* Ti2Ga (Cmcm), Zr substituting for Ti (next to 4 Ga and 8 Ti), 1 in 24: HSE06 hybrid DFT substitution energy 0.62 eV
* Hf$_3$ZrCo$_4$ (R$\bar{3}$m, #166), neutral point defect V$_\text{Hf}$ (site 2 of 2), 32-atom cell, chemical potentials of the pure elements: MACE-MPA-0 (machine-learned potential) defect formation energy 2.04 eV
* actinium oxychloride (AcOCl) (P4/nmm, #129), (100) face, film thickness 6.3 Å: r2SCAN meta-GGA E$_{vac}$ − E$_{VBM}$ 5.08 eV
* NaCl-type cerium monoxide, neutral point defect V$_\text{O}$, 32-atom supercell: r2SCAN meta-GGA average outward movement of the atoms coordinating the defect site 0.025 Å, greatest distance moved by any host atom 0.025 Å
* TaNi$_4$Ga (C2/m, #12): vdW-DF2 (remark: doubtful: it includes the strain energy of another functional's geometry) formation enthalpy -0.15 eV atom⁻¹
* HgFeC$_4$N$_4$S$_4$ (I$\bar{4}$, #82), point defect B$_\text{C}$, 25% B substitution: r2SCAN meta-GGA theoretical largest E$_g$ near the Fermi energy 1.242 eV, theoretical energy gap between occupied and unoccupied states 1.242 eV
* Cu9Sn2Sb (C2/m), Zn substituting for Cu (site 1 of 4), 1 in 36: r2SCAN meta-GGA electronic density of states near the Fermi level (within about 0.4 eV) 0.272 states/eV per atom
* Ru$_5$Pt$_2$ (Immm, #71), (010) face, film thickness 5.7 Å: DFT (PBEsol) electronic density of states near the Fermi level (within about 0.2 eV) 1.296 states/eV per atom
* Li$_2$NbF$_6$ (C2/m, #12): r2SCAN meta-GGA a-axis length 4.901 Å, b-axis length 8.466 Å, cell length c 4.595 Å, volumetric mass density 3.845 g cm⁻³, ⟨d$_{NN}$⟩ 1.989 Å, mean bond length at the Nb site for 6-fold coordination 1.991 Å
* Sr2SnI6 (R-3m), neutral Sn interstitial, 36-atom cell, from the pure elements: PET-OMat-S+D3(BJ) (machine-learned potential) defect formation energy 2.44 eV
* ZrCo$_2$BSi (I4mm, #107): AM05 electronic density of states near the Fermi level (within about 0.4 eV) 0.553 states/eV per atom
* Sr3Ca5 (R-3m), neutral Sr vacancy (next to 12 Sr), 32-atom cell, Ca-rich: DFT (PBEsol) defect formation energy 1.03 eV